MACE-MPA-0 (machine-learned potential) predicts that neutral V_Ti in TiNi₉Si₂ (P4/mmm, no. 123) (48-atom cell, from the pure elements) has a formation enthalpy of 3.53 eV.

GGA-PBEsol gives a neutral Ag vacancy in MgPtPdAg (Pmmm) (32-atom cell, from the pure elements) a formation enthalpy of 1.57 eV.

HSE gives a neutral P vacancy (next to 2 Al and 2 In) in InAl4P2As3 (Cm) (30-atom cell, from the pure elements) (remark: doubtful: it includes the strain energy of another functional's geometry) a formation enthalpy of 3.74 eV.

GGA-PBEsol gives neutral V_Nb (site 2 of 3) in Hf₃Nb₃TiC₇ (Cm, no. 8) (42-atom cell, from the pure elements) a formation enthalpy of 6.62 eV.

SevenNet-l3i5 (machine-learned potential) predicts that a neutral H interstitial in CuInGa4Se8 (P-42m) (28-atom cell, from the pure elements) has a formation enthalpy of 0.47 eV.

BEEF-vdW gives neutral V_Al (site 1 of 4) in Sr₃CaAl₈ (P3m1, no. 156) (36-atom cell, from the pure elements) (remark: doubtful: it includes the strain energy of another functional's geometry) a formation enthalpy of 1.34 eV.

r²SCAN+D3(BJ) gives neutral Mgᵢ in MgAuF₅ (P1̄, no. 2) (28-atom cell, from the pure elements) a formation enthalpy of -5.41 eV.

PET-OMat-S (machine-learned potential) predicts that neutral V_Sb (site 2 of 2) in Ga₇As₅Sb₂ (P1, no. 1) (28-atom cell, from the pure elements) has a formation enthalpy of 2.30 eV.

LDA predicts that neutral Zr_Ba (site 2 of 2) in Ba₃Zr₂TaO₉ (P3̄m1, no. 164) (30-atom cell, from the pure elements) (remark: doubtful: it includes the strain energy of another functional's geometry) has a formation enthalpy of 4.02 eV.

LDA gives neutral V_Ge (next to 4 Ge) in SnGe₂C (P6̄m2, no. 187) (32-atom cell, from the pure elements) (remark: doubtful: it includes the strain energy of another functional's geometry) a formation enthalpy of 1.27 eV.

GGA-PBEsol gives a neutral C interstitial in Y8CP3Se3 (R-3m) (30-atom cell, from the pure elements) a formation enthalpy of -0.30 eV.

GGA-PBEsol predicts that neutral Pd_Fe in Fe₁₂PtPd₃ (Im3̄m, no. 229) (32-atom cell, from the pure elements) has a formation enthalpy of -0.28 eV.